r²SCAN predicts that Ba₂LuNbO₆ [Fm3̄m, No. 225] has a density of 7.19 g/cm³, an energy above competing phases of -85 meV/atom and a cohesive energy of 6.60 eV/atom.